Within PBE+D3, the (100) surface plane of calcium cadmium fluoride (CaCdF4) (Pmmn) (7.8 Å film) (remark: doubtful: it includes the strain energy of another functional's geometry) is found to have a surface energy of 0.70 J/m^2.

Within PBE, the (11-20) surface of GeC (R-3m) (8.1 Å film) is found to have a surface energy of 1.34 J/m^2.

Within PBEsol, a (10-11)-oriented AlB2-type niobium diboride surface (P6/mmm) (12.5 Å film) is found to have a surface energy of 2.15 J/m^2.

Within LAK, the (10-11) surface of trigonal Te (P3221) (8.4 Å film) is found to have a surface energy of 0.37 J/m^2.

The (010) surface plane of cadmium antimonide (CdSb) (Pbca) (4.1 Å film) was studied in MACE-MPA-0 (machine-learned potential), where its surface energy equals 0.26 J/m^2.

The (100) surface of InGa2P2As (Imm2) (4.0 Å film) was studied in PBE+D4 (remark: doubtful: it includes the strain energy of another functional's geometry), where its surface energy equals 0.71 J/m^2.

The (100) surface of InAl2SbAs2 (Imm2) (6.3 Å film) was studied in PBEsol, where its surface energy equals 0.67 J/m^2.

The (11-20) surface of Li2TaNbO6 (R-3) (5.2 Å film) was studied in PBE, where its surface energy equals 0.68 J/m^2.

The (11-20) surface plane of lead tin telluride (PbSnTe2) (R-3m) (8.9 Å film) was studied in WC (remark: doubtful: it includes the strain energy of another functional's geometry), where its surface energy equals 0.32 J/m^2.

a (100)-oriented VOTe surface (Cmmm) (9.6 Å film) was studied in SevenNet-0 (machine-learned potential), where its surface energy equals 0.21 J/m^2.

Within PET-OMAD-S (machine-learned potential), the (10-10) surface plane of gallium aluminum nitride (GaAl5N6) (P31m) (9.4 Å film) is found to have a surface energy of 2.35 J/m^2.

Within PET-MAD-S 1.6 (machine-learned potential), the (010) surface plane of platinum nickel silicide (PtNiSi2) (Pmc21) (5.8 Å film) is found to have a surface energy of 2.20 J/m^2.